First-principles data

With DFT-PBEsol, we obtain for BaGeAs2O8 (C2/m) ((001) plane strained biaxially by +0.8%) an atomic volume of 14.1 A^3/atom.
With DFT-PBEsol, we obtain for NaCuS (Cmcm) an enthalpy of formation of -0.68 eV/atom.
Calculations on Pd6AgAl2 (Fmmm) with DFT-HSE06 yield an atomic volume of 14.9 A^3/atom.
Calculations on Lu4Sb2BiAs (R-3m) (R-3m chemical order, 40% hetero-pairs) with N12 yield a density of states N(E) averaged over approximately EF ± 0.4 eV of 0.191 states/eV per atom.
Calculations on wurtzite SiGe (P63mc) with TPSS yield an atomic volume of 21.8 A^3/atom.
Calculations on Li3CeSb2 (P-3m1) (+3.6% shear strain between [11-20] and [1-100]) with MGGAC yield a maximum local spin moment of 1.062 Bohr magnetons and a median of the optical transition energies of 3.271 eV.
With SCAN, we obtain for Mo4GeC2P (P-6m2) (remark: doubtful: it includes the strain energy of another functional's geometry) an enthalpy of formation of -0.11 eV/atom.
With RPA@r2SCAN, we obtain for Ag2CuRu2 (I4/mmm) an enthalpy of formation of 0.24 eV/atom.
With sX-LDA, we obtain for Li2CdSn (F-43m) an atomic volume of 19.0 A^3/atom.
Calculations on NaCuSe (Cmme) ((001) plane strained biaxially by +2%) with DFT-HSE06 yield a calculated lowest direct bandgap of 3.412 eV and a median of the optical transition energies of 6.028 eV.
Calculations on Sc2InGaN4 (Ima2) (P = 7.5 GPa) with DFT-HSE06 yield a calculated bandgap energy of 3.20 eV.
Calculations on Ga2PAs (Cm) with DFT-r2SCAN yield an atomic volume of 21.4 A^3/atom.
Calculations on Mg2ZnHgSSe3 (Pm) (P = 4 GPa) with DFT-HSE06 yield a me* of 0.15 m_0.
With DFT-PBEsol, we obtain for TiMnCoPt (Pmmm) a lowest Γ-point phonon frequency excluding acoustic modes (imaginary reported as negative) of 131.5 cm⁻¹.
With WC, we obtain for Rh2MnIn (P4/mmm) (120° spin spiral) a net magnetic moment μ of 0.00 Bohr magnetons per atom.
With PET-OMat-S (machine-learned potential), we obtain for Ta4RhFe3 (P4/mmm) a GH of 51.70 GPa, a modulus of elasticity (Hill average) of 143.4 GPa, a C11 of 280.9 GPa, a C12 of 157.6 GPa, a C13 of 187.7 GPa and a C33 of 273.0 GPa.
Calculations on YSi2 (P6/mmm) (uniaxial [0001] strain of +2%) with DFT-r2SCAN yield an average Poisson strain of -0.393 %.
Calculations on Zr3Ni2Si3Ge (Cm) with r2SCAN-L yield a calculated bandgap energy of 0.00 eV.
With r2SCAN+D3(BJ), we obtain for PbH3Cl (Cmc2_1) an atomic volume of 18.0 A^3/atom.
Calculations on MnPt2Co3 (C2/m) with DFT-HSE06 (remark: doubtful: the cell isn't fully relaxed) yield a density of states N(E) averaged over approximately EF ± 0.2 eV of 0.339 states/eV per atom, a spin polarization ratio near the Fermi energy of -43.19 % and a maximum local spin moment of 4.182 Bohr magnetons.
With MACE-MPA-0 (machine-learned potential), we obtain for Ca3Sc3Si2TaO14 (P321) an enthalpy of formation of -3.33 eV/atom.
With DFT-r2SCAN, we obtain for In5N2Sb3 (Cm) a crystal density of 6.267 g/cm3, an average nearest-neighbour interatomic distance of 2.435 Å, a unit-cell parameter a of 13.65 Å, a b-axis lattice constant of 4.162 Å, a c-axis lattice parameter of 10.38 Å and a lattice angle β of the conventional cell of 119.6 degrees.
With DFT-HSE06, we obtain for Ba5Bi2OTe (P4/mmm) a calculated lowest direct bandgap of 0.996 eV, a GH of 19.12 GPa, a modulus of elasticity (Hill average) of 47.96 GPa, a C11 of 63.91 GPa, a C12 of 19.72 GPa and a C13 of 17.27 GPa.
Calculations on Ir3Co (I4/mmm) (-2% uniaxial strain along [001]) with DFT-PBEsol yield an average Poisson strain of 0.670 %.